Calculated properties

crystal & case & method & remark & result \\
\hline
the reaction Pt(Cp)* + O* → Pt(cyclo[CCHCHCHCH])* + OH* on Pt(111) & - & harmonic transition-state theory on rev-vdW-DF2 & this method missed its lab check on barriers; an adsorbate's ring lies on the surface, and has nearly left its metal & log10(k$_{rev}$/s⁻¹) at 300 °C, per site at unit coverages 5.6 \\
a single Os adatom on Ni(111) & - & RPBE & - & adatom–Ni bond length (shortest) at the most stable site 2.33 Å; height h at the preferred adsorption site, above the top atom of the clean surface 1.79 Å; atoms-in-molecules (AIM) charge at the lowest-energy site -0.11 e; abs(m$_{s}$) of the adatom from Hirshfeld partitioning, lowest-energy adsorption site 2.49 Bohr magnetons; ΔE$_{hcp}$-fcc -0.036 eV \\
α-cristobalite SiO2(101) with 4.9 single silanols per nm² & surface O atom (bonded to Si, and to Ga of the adsorbate; accepting an H bond from O; 0.4 Å below the adsorbate-free surface's top heavy atom) beside the adsorbed product of the step O-GaEt2* + O3 → O-GaEt(CH2CH2-OOOH)* (earlier: GaEt3 binds at O-H and loses Et as C2H6), coverage 0.61 per nm² & r2SCAN+rVV10 & the product may have lower forms & d_O-Si 1.60 Å; O–Ga bond length to the adsorbate 1.89 Å; acceptor···H separation in the H bond accepted from O–H 1.73 Å \\
bare Rh(111) slab & C atom (in CH3S; bonded to 3 H and S) of reacted MeSH (split into CH3S (on Rh) and H (on Rh)), coverage 1.01 per nm² & PBEsol ΔSCF on r2SCAN+rVV10 geometries & its lab check passed, but had no case like this; other products may be lower & C 1s core-level binding energy (CLBE, Fermi-level reference, aligned to one measured peak) 284.93 eV \\
bare NiAl(110) & surface Ni atom (bonded to 6 Al and 3 Ni, and to W of the adsorbate; 0.2 Å below the adsorbate-free surface's top heavy atom) beside intact adsorbed WCl6, coverage 1.08 per nm² & PBEsol ΔSCF on r2SCAN+rVV10 geometries & its lab check passed, but had no case like this; partly dissociated, with a bond stretched by over 18%; may be in another magnetic state; at best metastable, as a reacted form is lower & Ni 2p3/2 core-level binding energy (CLBE, Fermi-level reference, aligned to one measured peak) 852.92 eV; Ni 2p3/2 relative binding energy (substrate line set to zero) 0.05 eV \\
the aqueous cleavage of the Hf-O bond of Hf(OH)3-OHf(OH)3 (a cluster model of HfO2) by H3PO4 & no further explicit waters, etchant at 1 mol/L, a path on which the metal first binds the new group & PBE0-D3(BJ)/SMD//B3LYP-D4 & this method missed its lab check; includes the metal's uptake of water; the metal may hold too few waters; forms with a further bridge, which can be much lower, were left out & Gibbs free energy at 25 °C of the fifth transition structure (breaking Hf–O bond) referenced to the infinitely separated reactants -36.6 kJ/mol; relative Gibbs energy of the post-reaction complex (25 °C, separated reactants as zero) -50.0 kJ/mol \\
gaseous Ru(CO)(tBu-dad)⁺ & doublet, rearranged, cation of: carbonyl(1,4-di-tert-butyl-1,4-diazabutadiene)ruthenium & ωB97X-D3(BJ) & - & shortest Ru–C distance 1.923 Å; shortest Ru–N distance 2.008 Å \\
a bilayer of H-MoSeTe (Te-Mo-Se from the bottom) on H-MoSeTe (Se-Mo-Te from the bottom) sliding from AbA BcB to AbA CaC stacking & sites lettered from the bottom, anions in capitals & optB86b-vdW & not checked against measurements; sensitive to the choice of valence shells & line energy of a shear domain wall in the Frenkel-Kontorova model 0.865 eV/nm; tensile-type domain boundary energy (Frenkel-Kontorova) 1.376 eV/nm; domain wall width w$_{tensile}$ (FK model) 5.98 nm \\
gas-phase reaction MoH2Cp2 + C6H5OH → MoH2(OC6H5)Cp + CpH & second reactant: a molecular model of a phenolic hydroxyl; surface modeled: an oxidised carbon mask, or a resist & transition-state theory with Eckart tunneling on r2SCAN-D4//ωB97X-D3(BJ) & not checked against measurements; part of the path wasn't followed, so the barrier may be higher & log₁₀ of the second-order rate constant (cm³ molecule⁻¹ s⁻¹) in the infinite-pressure limit at 100 °C -34.1; log₁₀ of the second-order rate constant (cm³ molecule⁻¹ s⁻¹) in the infinite-pressure limit at 200 °C -30.2; log₁₀ of the second-order rate constant (cm³ molecule⁻¹ s⁻¹) in the infinite-pressure limit at 300 °C -27.6; log₁₀ of the second-order rate constant (cm³ molecule⁻¹ s⁻¹) in the infinite-pressure limit at 400 °C -25.8 \\
In-Ga-Zn oxide (amorphous, 5:1:6 metal atomic ratio) & O atom (neighbours In at 2.02 Å (which has 5 O), In at 2.08 Å (5 O), In at 2.17 Å (6 O), In at 2.58 Å (6 O)), defect-free, quenched sample 6 & LAK ΔSCF on r2SCAN geometries & not checked against measurements; a learned potential made the glass & O 1s binding energy relative to the average for oxygen in the defect-free film -0.15 eV \\
cubic Y$_{2}$O$_{3}$ & vacancy-N pair (VY–NO), charge -3, spin 1/2, on the Y site with 6 O at a mean 2.28 Å, about C1 symmetry, nucleus: O with 3 Y at 2.13 to 2.23 Å, 3.25 Å from the atom with the most spin & DD-PBE0 on HSE06 geometries & - & ¹⁷O A$_{iso}$ -2.57 MHz; ¹⁷O dipolar hyperfine coupling T (A∥ = a$_{iso}$ + 2T) -1.98 MHz; electric quadrupole interaction constant eQV_zz/h of O-17 -1.18 MHz; site spin magnetisation (Voronoi-cell integration) 0.012 electrons \\
In-Ga-Zn oxide (amorphous, 2:1:1 metal atomic ratio) & O atom (bonded to 3 In and 1 Zn; to 3 In without the defect; 3.55 Å from the defect) at interstitial H (charge -1; as a hydroxyl; nearest metals In at 2.4 Å, Ga at 2.5 Å, In at 2.8 Å, In at 2.8 Å and In at 3.2 Å) & DFT (r2SCAN) & not checked against measurements; a learned potential made the glass; it may ionize in a larger cell; metals trap two of the electrons, and in HSE06 such forms are almost never as stable as charge +1; includes a lasting rearrangement of the glass; without the cell's charged background, about 0.2 eV higher per unit of positive charge; with the core hole its sign may differ & initial-state O 1s core-level shift (CLS) from the mean O binding energy in the defect-free film -0.06 eV; O 1s binding energy shift without final-state effects, relative to the same atom in the absence of the defect 0.38 eV \\
aqueous conversion of [WOF2(OH)2]⁻ (trigonal bipyramidal, doublet) to [WOF2(OH)2(H2O)]⁻ (octahedral, doublet) & balanced by liquid water & ωB97M-V/SMD//B3LYP-D4 with 12 explicit outer waters and a learned potential's vibrations & not checked against measurements; unsure by about 10 kJ/mol & standard Gibbs energy change at 25 °C 12.0 kJ/mol \\
unsupported 6-cation-layer (010) slab cleaved from ferroelectric o-ZrO$_{2}$ (Pca21) & polar axis c, 2×1 cell, bare, doped with 1 Sr for Zr and 1 O vacancy per 54 Å² cell, dopants in the outermost cation layer & one-shot HSE06 on r2SCAN+rVV10 orbitals and geometries & not checked against measurements & dopant solution energy (rocksalt SrO consumed, monoclinic ZrO$_{2}$ formed) -1.061 eV per Sr \\
a Ga dangling bond (backed by three N) with added H near the interface of Al2SiO5 on GaN(0001) & 0.8 Å into the GaN from interface 1, the Ga face, (0001), of GaN against Al2SiO5 & DFT (r2SCAN) & one site in one model; a lower structure may be missing; a form with H as a separate proton is probably lower; not checked against measurements & binding energy of H relative to a free H atom (positive if bound), charge state 0 before and after binding 3.16 eV; hydrogen binding energy referenced to the free atom (Fermi energy at the GaN valence-band maximum, positive if favourable) 0.92 eV \\
In-Ga-Zn oxide (amorphous, 2:1:2 metal atomic ratio) & hydroxyl's H at interstitial H (charge +1) & HSE06 on r2SCAN geometries & such values missed their lab check, which had only other elements; a learned potential made the glass; some sites aren't minima in HSE06; some sites include a lasting rearrangement of the glass & site-averaged ²H NMR quadrupolar coupling magnitude C_Q (6 sites whose oxygen is bonded to 2 indium and 1 zinc neighbours) 0.213 MHz; site-averaged ²H NMR quadrupolar coupling magnitude C_Q (4 sites whose oxygen is bonded to 1 indium and 1 zinc neighbours) 0.231 MHz; site-averaged ²H NMR quadrupolar coupling magnitude C_Q (4 sites whose oxygen is bonded to 1 indium and 2 zinc neighbours) 0.267 MHz \\
heavily germanium-doped BP (F-43m, 2.7×10²¹ dopant atoms/cm³ on 6.25% of the boron sites) & periodic array of neutral dopants, at the undoped r2SCAN lattice, no spin-orbit coupling & TASK on r2SCAN geometries & not checked against measurements & E$_{F}$ − E$_{C}$ (undoped host with the same number of electrons in jellium) 0.500 eV \\
dissociation of adsorbed NH$_{3}$ into adsorbed NH$_{2}$ and H on PF$_{3}$-precovered Ir(111) (2.9 PF$_{3}$ per nm²) & 1.03 nm² cell & harmonic transition-state theory on r2SCAN+rVV10//rev-vdW-DF2 & the same calculation in rev-vdW-DF2 missed its lab check on clean surfaces' barriers & log₁₀ of the forward rate constant k$_{f}$ (s⁻¹) at 200 °C -0.5; log₁₀ of the forward rate constant k$_{f}$ (s⁻¹) at 300 °C 1.8; log₁₀ of the forward rate constant k$_{f}$ (s⁻¹) at 400 °C 3.4; log10(k$_{rev}$/s⁻¹) at 300 °C, per site at unit coverages 4.7 \\
(111)-plane intrinsic stacking fault in a random Cd$_{0.75}$Hg$_{0.25}$Te solid solution with the zinc blende structure & without segregation & DFT (r2SCAN) & this method missed its lab check & areal fault energy 12.3 mJ/m² \\
F/a-HfO$_{2}$ at 6.7 F atoms nm⁻² & surface Hf atom (bonded to 5 F and O, and to N of the adsorbate; 1.7 Å below the adsorbate-free surface's top heavy atom) beside intact adsorbed N2H4, coverage 0.84 per nm² & r2SCAN ΔSCF on r2SCAN+rVV10 geometries & its lab check passed, but had no case like this; one small patch, and a learned potential made the glass; the surface is metastable, as it has a lower form; its calibration, in a metal, may not carry over; a bond of the surface opens; less sure for a transition metal in a compound & binding energy E$_{b}$ of the hafnium 4f7/2 level with respect to the vacuum level of the surface without adsorbates (calibrated to one measured line) 23.22 eV \\
GaSb & Sb vacancy (VSb), net spin 1 μB at charge 0 and 0 μB at charge -1 & hybrid DFT (HSE06) & one charge is never the lowest (negative U); the same atoms are lower as another defect; one vibration describes it poorly; such barriers missed their lab check, and real ones can be far lower & classical electron trapping barrier from configuration-coordinate potential energy curves, defect charge 0 before capture 0.00 eV \\
zb-Al$_{0.75}$Sc$_{0.25}$N with 2.08% of the cation sites and 2.08% of the N sites left vacant for charge compensation & stress-free, one quasi-random Al35Sc12N47 cell & r2SCAN+rVV10 & - & cell volume normalised by the number of cation sites 22.65 Å3 \\
Mo(CO)6 adsorbed on bare Ti(0001) & coverage 0.84 per nm², intact & r2SCAN+rVV10 & may include a change of the slab's magnetic state; the slab's magnetism is unchecked; the slab's magnetism is probably much exaggerated; at best metastable, as a reacted form is lower in r2SCAN+rVV10 & distortion energy of the surface on adsorption 1.34 eV; adsorbate distortion energy 14.29 eV; interaction energy between the distorted adsorbate and distorted surface -27.03 eV; change in nonlocal dispersion energy on adsorption -0.98 eV \\
bulk AlAs (F-43m) in which 3.12% of the aluminum sites are occupied by cadmium (impurity density 6.8×10²⁰ cm⁻³) & periodic array of neutral dopants, at the undoped r2SCAN lattice, no spin-orbit coupling & LAK on r2SCAN geometries & the same calculation in HSE06 missed its lab check & theoretical ΔE$_{g}$ (undoped host, same hole density, jellium background) 0.021 eV; conductivity effective mass of the undoped host with an equal hole concentration in jellium 0.571 mₑ; bare plasma energy of the undoped host with the same number of holes in jellium 1.28 eV \\